Computed values

GGA-PBEsol run on CaLa2TiO6 (space group P21/c), -0.75% uniaxial strain along [010] finished: V/N = 13.3 Å^3/atom
LDA run on MgGe2ZrO5 (space group P3m1) finished: calculated VBM–CBM gap = 0.87 eV